Computed values

compound, case, theory, shortest S-O bond distance [Å], longest S-O bond distance [Å], r(S_ads–Ru_surf) [Å], z coordinate relative to the highest non-hydrogen atom of the slab without adsorbate [Å]
Ru(0001) with one hcp-bound O atom per four top-layer Ru atoms (2×2 periodicity), "S atom (bonded to 2 O, and to 2 Ru of the surface) of intact adsorbed SO2, adsorbed at an areal density of 0.99/nm²", r²SCAN+rVV10, 1.45, 1.54, 2.28, 0.7